DFT results

According to r²SCAN+SOC, Al₂Sr (Fd3̄m) (lattice parameters set to BaAl₂ values) has a density of states within about 0.2 eV of the Fermi level of 0.484 states/eV per atom.
At the DFT (PBE) level, As₂GaHgZn (P2/m) shows a density of states within about 0.2 eV of the Fermi level of 0.360 states/eV per atom.
At the DFT (PBEsol) level, CoIrNi₂Si₄ (Pm) shows a density of states within about 0.2 eV of the Fermi level of 0.360 states/eV per atom.
At the r2SCAN meta-GGA level, YB2C2 (P4/mbm) shows a density of states within about 0.2 eV of the Fermi level of 0.173 states/eV per atom.
At the DFT (PBEsol) level, Ga₂NSb (P3m1) (lattice parameters set to Ga₂NAs values) (remark: doubtful) shows a density of states within about 0.2 eV of the Fermi level of 0.232 states/eV per atom.
According to r2SCAN meta-GGA, Co₂CuPd (P4mm) has a density of states within about 0.2 eV of the Fermi level of 0.635 states/eV per atom, a mean Fermi velocity of 4.291 10⁵ m/s, a spin polarisation near the Fermi level of -53.06 % and a largest spin moment on one atom of 2.058 μB.
According to r2SCAN meta-GGA, CInV₂ (P6₃/mmc) (ε_biax = -3% in the (0001) plane) has a density of states within about 0.2 eV of the Fermi level of 0.621 states/eV per atom, an energy relative to the unstrained cell of 27.13 meV/atom and a mean in-plane stress, positive in tension of -11.31 GPa.
At the DFT (PBEsol) level, Ti₃Zn (Pmm2) shows a density of states within about 0.2 eV of the Fermi level of 1.036 states/eV per atom and a mean Fermi velocity of 1.519 10⁵ m/s.